{"formula": "W", "sg": "Im-3m", "case": "in tension along [211], other stresses relaxed", "xc": "r²SCAN", "spacing of the W-W neighbours stretched most by the load at 0% strain in tension [angstrom]": 2.743, "spacing of the W-W neighbours stretched most by the load at 1% strain in tension [angstrom]": 2.767, "spacing of the W-W neighbours stretched most by the load at 2.5% strain in tension [angstrom]": 2.804, "spacing of the W-W neighbours stretched most by the load at 5% strain in tension [angstrom]": 2.869, "spacing of the W-W neighbours stretched most by the load at 7.5% strain in tension [angstrom]": 2.932, "spacing of the W-W neighbours stretched most by the load at 10% strain in tension [angstrom]": 2.995}